{"compound": "Mo atom inserted into amorphous Al₂SiO₅", "system": "mean over cells' lowest sites", "method": "DD-PBE0 on r2SCAN geometries", "remark": "not checked against measurements; a learned potential made the glass; this method may prefer other sites", "(0/2+) thermodynamic transition level above the valence band edge [eV]": 5.20}
{"compound": "orthorhombic lead zirconate", "system": "chromium incorporated on the zirconium sublattice", "method": "r2SCAN with HSE06 band edges", "remark": "less sure for a partly filled d or f shell; a charge may not be stable; the host's gap is unsure; this method missed its lab check", "(4-/-) thermodynamic transition level above the valence band edge [eV]": 3.74, "(4-/-) thermodynamic transition level below the conduction band edge [eV]": 0.12}
{"compound": "germanium", "system": "gold on a lattice site, in its lowest form at each charge", "method": "hybrid DFT (HSE06)", "remark": "the spin is unsure", "(0/+) thermodynamic transition level above the valence band edge [eV]": 0.07, "dε(+1/0)/dP, referenced to the VBM [meV/GPa]": 6, "pressure coefficient of E_C − ε(+1/0) [meV/GPa]": 44, "experiment": "Ge (Fd-3m): defect level above the valence band = 0.05 eV (for Au, donor, substitutional)"}
{"compound": "interstitial Mo inside the layer in free-standing monolayer MoSi2N4", "method": "rev-vdW-DF2", "remark": "such values missed their lab check", "(+/2+) thermodynamic transition level above the valence band edge [eV]": -0.43, "(+/2+) thermodynamic transition level below the conduction band edge [eV]": 2.20, "ε(+2/+1) − E_vac [eV]": -6.01}
{"compound": "HfO2", "space_group": "Pca21", "system": "interstitial O, net spin 0 μB at charge +2 and 1 μB at charge +1, in a metastable form at charge +2", "method": "HISS", "remark": "one charge is never the lowest (negative U); the host itself traps this carrier about as well; this method missed its lab check", "(+/2+) thermodynamic transition level above the valence band edge [eV]": 0.83, "(+/2+) thermodynamic transition level below the conduction band edge [eV]": 6.14}
{"compound": "monoclinic GaAl₇N₈", "space_group": "No. 8", "system": "gold incorporated on the gallium sublattice, an ordered alloy", "method": "r2SCAN with HSE06 band edges", "remark": "spin-orbit coupling matters here, and is left out; less sure for a partly filled d or f shell; the host's gap may be too narrow", "(0/+) thermodynamic transition level above the valence band edge [eV]": 1.39, "(0/+) thermodynamic transition level below the conduction band edge [eV]": 3.84, "(-/0) thermodynamic transition level above the valence band edge [eV]": 2.24, "(-/0) thermodynamic transition level below the conduction band edge [eV]": 2.99, "(2-/-) thermodynamic transition level above the valence band edge [eV]": 2.83, "(2-/-) thermodynamic transition level below the conduction band edge [eV]": 2.40}
{"compound": "diamond cubic Si", "space_group": "Fd-3m", "system": "Ga on Si's site next to Te on Si's site, net spin 0 μB at charge +1 and 1 μB at charge 0", "method": "DD-r2SCAN", "remark": "depends on the cell's size", "(0/+) thermodynamic transition level above the valence band edge [eV]": 1.03, "(0/+) thermodynamic transition level below the conduction band edge [eV]": 0.12}
{"compound": "Co_Mo–V_Te complex in free-standing monolayer 2H-MoTe₂", "method": "rev-vdW-DF2", "remark": "its spin or shape changed in this method; such values missed their lab check", "(+/2+) thermodynamic transition level above the valence band edge [eV]": -0.39, "(+/2+) thermodynamic transition level below the conduction band edge [eV]": 1.50, "ε(+2/+1) − E_vac [eV]": -5.47}
{"compound": "one additional Ga atom in a low-density amorphous SiO₂ network", "system": "mean over cells' lowest sites", "method": "DD-PBE0 on r2SCAN geometries", "remark": "not checked against measurements; the glass is a bond-switching model", "(+/2+) thermodynamic transition level above the valence band edge [eV]": 2.51, "(0/+) thermodynamic transition level above the valence band edge [eV]": 7.75}
{"compound": "4H-silicon carbide", "space_group": "No. 186", "system": "complex of magnesium incorporated on the silicon sublattice and oxygen incorporated on the carbon sublattice, in its lowest form at each charge", "method": "DD-r2SCAN", "remark": "not checked against measurements", "(-/0) thermodynamic transition level above the valence band edge [eV]": 3.08, "dε(0/-1)/dP, referenced to the VBM [meV/GPa]": 20, "pressure coefficient of E_C − ε(0/-1) [meV/GPa]": -17}
{"compound": "HZO", "space_group": "No. 7", "system": "complex of nitrogen incorporated on the oxygen sublattice and scandium incorporated on the hafnium sublattice, an ordered alloy, in its lowest form at each charge", "method": "DD-r2SCAN", "remark": "its two charges lie on unlike sites or axes; not checked against measurements", "(+/2+) thermodynamic transition level above the valence band edge [eV]": 2.15, "dε(+2/+1)/dP, referenced to the VBM [meV/GPa]": 6, "pressure coefficient of E_C − ε(+2/+1) [meV/GPa]": 8}
{"compound": "cubic boron nitride", "space_group": "No. 216", "system": "complex of beryllium incorporated on the boron sublattice and the nitrogen vacancy, in its lowest form at each charge", "method": "DD-r2SCAN", "remark": "not checked against measurements", "(+/2+) thermodynamic transition level above the valence band edge [eV]": 1.37, "dε(+2/+1)/dP, referenced to the VBM [meV/GPa]": -16, "pressure coefficient of E_C − ε(+2/+1) [meV/GPa]": 20}